An O atom (bonded to 3 Ga; 2.79 Å from the defect) at interstitial H (charge -1; as a hydroxyl; nearest metals Ga at 2.5 Å, Ga at 2.5 Å, Ga at 2.6 Å, Ga at 2.7 Å and Ga at 2.7 Å) in non-crystalline Ga<sub>2</sub>O<sub>3</sub> was studied in r2SCAN meta-GGA (remark: not checked against measurements; a learned potential made the glass; metals trap two of the electrons, and in HSE06 such forms are almost never as stable as charge +1; includes a lasting rearrangement of the glass; without the cell's charged background, about 0.2 eV higher per unit of positive charge; with the core hole its sign may differ), where its O 1s binding energy shift without final-state effects, relative to the O average in the defect-free film equals 0.46 eV and its initial-state O 1s core-level shift (CLS) from the same atom's binding energy in the pristine structure equals -0.06 eV.
Within r2SCAN meta-GGA, an O atom (bonded to 1 In, 1 Ga and 2 Zn; to 1 Ga and 2 Zn without the defect; 3.85 Å from the defect) at an O vacancy (charge +2; the missing O was bonded to 3 Ga; nearest metals Ga at 1.7 Å, Ga at 2.1 Å, Ga at 2.7 Å, Ga at 2.7 Å and In at 3.3 Å) in a-InGaZnO<sub>4</sub> (cooling rate 3 K/ps) (remark: not checked against measurements; a learned potential made the glass; includes a lasting rearrangement of the glass; without the cell's charged background, about 0.2 eV higher per unit of positive charge; with the core hole its sign may differ) is found to have an O 1s binding energy shift without final-state effects, relative to the O average in the defect-free film of -0.12 eV and an initial-state O 1s core-level shift (CLS) from the same atom's binding energy in the pristine structure of 0.15 eV.
An O atom (bonded to 4 In; 3.43 Å from the defect) at an O vacancy holding one H (charge +1; as H on metal; the missing O was bonded to 3 In and 1 Ga; nearest metals In at 2.0 Å, Ga at 2.0 Å, In at 2.7 Å, In at 3.3 Å and Ga at 3.6 Å) in amorphous In-Ga-Zn oxide (In:Ga:Zn = 2:1:1) was studied in r2SCAN meta-GGA (remark: not checked against measurements; a learned potential made the glass; without the cell's charged background, about 0.2 eV higher per unit of positive charge; with the core hole its sign may differ), where its O 1s binding energy shift without final-state effects, relative to the O average in the defect-free film equals -0.21 eV and its initial-state O 1s core-level shift (CLS) from the same atom's binding energy in the pristine structure equals -0.15 eV.
An O atom (bonded to 1 Ga and 3 Zn; 3.34 Å from the defect) at interstitial H (charge -1; as a hydroxyl; nearest metals Zn at 2.3 Å, Zn at 2.4 Å, Ga at 2.6 Å, Ga at 2.6 Å and Ga at 2.9 Å) in amorphous gallium-zinc oxide (1:2 Ga:Zn) was studied in r2SCAN meta-GGA (remark: not checked against measurements; a learned potential made the glass; metals trap two of the electrons, and in HSE06 such forms are almost never as stable as charge +1; without the cell's charged background, about 0.2 eV higher per unit of positive charge; with the core hole its sign may differ), where its O 1s binding energy shift without final-state effects, relative to the O average in the defect-free film equals 0.20 eV and its initial-state O 1s core-level shift (CLS) from the same atom's binding energy in the pristine structure equals -0.28 eV.